We ran GGA-PBE on a neutral S vacancy in Tl2As2SnS6 (space group P-3) (33-atom cell, from the pure elements) and found that its E_f is 1.1 eV. We ran GGA-PBE on fcc Ir (111) (space group Fm-3m) (film thickness 8.9 Å) and found that its mean nearest-neighbour (NN) spacing is 2.704 Å, its z_max − z_min of the slab's atomic positions is 6.596 Å and its minimum interatomic distance is 2.704 Å. When a two-dimensional crystal of TaSeS (space group R3m) (3 monolayers) is calculated with PBE+D3(BJ), the electronic DOS in a window of about ±0.2 eV centered on the Fermi energy is 0.673 states/eV per atom. When a two-dimensional crystal of ZrHf2S2Se4 (space group Cm) (1L nanosheet) is calculated with r2SCAN+D3(BJ) (remark: doubtful), the electron effective mass is 0.43 m0. We ran WC on a neutral Ag vacancy in AgCu2Al3 (space group P2/m) (36-atom cell, from the pure elements) (remark: doubtful: it includes the strain energy of another functional's geometry) and found that its E_f is 0.8 eV. We ran rev-vdW-DF2 on the neutral copper interstitial in MoWS2Te2 (space group P-6m2) (24-site supercell, all Δμ = 0 relative to the elemental phases) and found that its E_f is 1.5 eV. We ran GGA-PBE on an oxygen atom occupying a nitrogen lattice site (next to 3 Si) in ordered Ge1.5Si1.5N4 (space group P-6) (substitution level 1/16) and found that its a-axis lattice constant is 7.961 Å, its c lattice constant is 3.022 Å, its average distance from the dopant site to its 3 nearest neighbors is 1.828 Å and its relative change in volume per atom is 1.939 %. When a (110)-oriented slab of SnSeS (parent-cubic {100} orientation, thickness of about 8 Å, with replacement of the outermost sulfur by tellurium) is calculated with GGA-PBEsol, the computed minimum direct band gap is 0.408 eV. When NiRu (10-10) (space group R-3m) (film thickness 3.8 Å) is calculated with GGA-PBE, the work function Φ is 4.7 eV. When CoMnP (010) (space group Pnma) (film thickness 6.8 Å) is calculated with DFT-LDA (remark: doubtful: it includes the strain energy of another functional's geometry), the γ_surf is 3.0 J m-2. When a neutral V vacancy in Nb2VN3 (space group P-6m2) (24-atom cell, from the pure elements) is calculated with vdW-DF-C09 (remark: doubtful: it includes the strain energy of another functional's geometry), the E_f is 4.8 eV. We ran r²SCAN on NiLaBN (space group P4/nmm) and found that its electronic DOS in a window of about ±0.4 eV centered on the Fermi energy is 0.413 states/eV per atom. When NbRh (space group P4/mmm) is calculated with r²SCAN, the electronic DOS in a window of about ±0.4 eV centered on the Fermi energy is 0.844 states/eV per atom. We ran GGA-PBE on the (010) surface of Ni2AlAs (space group Pmc21) (17.0 Å film) and found that its electronic DOS in a window of about ±0.2 eV centered on the Fermi energy is 0.479 states/eV per atom. As measured, bulk AlN (adamantine, P63mc) has a band gap of 6.2 eV (300 K). We ran GGA-PBEsol on 2H-AlN (11-20) (film thickness 4.7 Å) and found that its computed energy gap is 2.1 eV. We ran GGA-PBEsol on a (110)-oriented slab of WSi2 (~11 Å thick, outermost W replaced by Ta) and found that its mean nearest-neighbour (NN) spacing is 2.580 Å, its separation of the outermost nuclei along the surface normal is 9.117 Å and its nearest-neighbour distance from a substitution site to the rest of the slab is 2.602 Å. We ran optB88-vdW on zinc-blende BeS (space group F-43m) and found that its mean atomic volume is 14 Å^3/atom. When Co3MgO4 (space group C2/m) is calculated with PET-OMat-S (machine-learned potential) (remark: not the ground state; without LO-TO splitting), the maximum zone-center phonon frequency (no LO-TO splitting) is 515 cm-1. We ran GGA-PBEsol on a neutral silicon-site vacancy in Si2CO6 (space group C2) (36-site supercell, all Δμ = 0 relative to the elemental phases) and found that its E_f is 14.8 eV. We ran rev-vdW-DF2 on ScCuSe2 (space group I-42d) (remark: doubtful: it includes the strain energy of another functional's geometry) and found that its ΔH_f is -0.9 eV atom⁻¹. We ran DFT-LDA on a titanium atom occupying a tantalum lattice site in TaLi2SbO6 (space group R3) (substitution level 1/4) and found that its net spin magnetisation per cell is 1 μB and its highest spin magnetic moment among all atomic sites is 0.113 μB. We ran RPBE on a neutral Al-on-Sc antisite (site 1 of 2) in Sc2AlN3 (space group C2/m) (24-atom cell, from the pure elements) (remark: doubtful: it includes the strain energy of another functional's geometry) and found that its E_f is 1.0 eV. When the (010) surface of ReSb4 (space group P-1) (12.9 Å film) is calculated with GGA-PBEsol, the mean nearest-neighbour (NN) spacing is 2.623 Å, the z_max − z_min of the slab's atomic positions is 10.96 Å and the minimum interatomic distance is 2.541 Å. When a neutral sulfur-site vacancy (site 3 of 7) in ordered WS1.75Te0.25 (space group P3m1) (simulation box of 36 atoms) is calculated with PBE+D3(BJ), the average outward movement of the atoms coordinating the defect site is -0.028 Å and the maximum host-atom displacement Δr_max is 0.033 Å.